We ran r²SCAN with a full core hole on an O atom (neighbours Ga at 1.91 Å (which has 4 O), Zn at 1.96 Å (4 O), Zn at 2.11 Å (4 O), In at 2.20 Å (5 O); 2.18 Å from the defect) at an O vacancy (charge +2; the missing O was bonded to 3 Ga and 1 Zn; nearest metals Ga at 2.1 Å, Ga at 2.3 Å, Ga at 2.3 Å, Zn at 2.4 Å and Ga at 3.0 Å) in non-crystalline In–Ga–Zn oxide with [In]:[Ga]:[Zn] = 1:3:2 (remark: such values missed their lab check; a learned potential made the glass) and found that its defect-induced shift of the same atom's O K-edge onset is 0.04 eV and its defect-induced shift of the same atom's O K-edge absorption centroid is -0.21 eV.

When an O atom (neighbours Ga at 1.88 Å (which has 5 O), Zn at 1.97 Å (4 O), Zn at 1.98 Å (3 O), Zn at 1.98 Å (3 O); 2.61 Å from the defect) at an O vacancy (charge 0; the missing O was bonded to 1 Ga and 2 Zn; nearest metals Ga at 1.5 Å, Zn at 1.5 Å, Zn at 2.1 Å, Ga at 3.2 Å and Zn at 3.4 Å) in Ga-Zn-O in the amorphous phase (Ga:Zn at. ratio 1:2) is calculated with r²SCAN with half a core hole (remark: such values missed their lab check; a learned potential made the glass), the defect-induced shift of the same atom's O K-edge onset is -1.38 eV and the defect-induced shift of the same atom's O K-edge absorption centroid is -0.05 eV.

When an O atom (neighbours Zn at 1.85 Å (which has 3 O), Zn at 1.93 Å (4 O), In at 2.07 Å (5 O); 3.37 Å from the defect) at an O vacancy (charge +2; the missing O was bonded to 1 Ga and 3 Zn; nearest metals Zn at 2.3 Å, Zn at 2.4 Å, Zn at 2.6 Å, Ga at 3.0 Å and Zn at 3.4 Å) in non-crystalline In–Ga–Zn oxide with [In]:[Ga]:[Zn] = 2:1:3 is calculated with r²SCAN with half a core hole (remark: such values missed their lab check; a learned potential made the glass), the defect-induced shift of the same atom's O K-edge onset is 0.24 eV and the defect-induced shift of the same atom's O K-edge absorption centroid is 0.02 eV.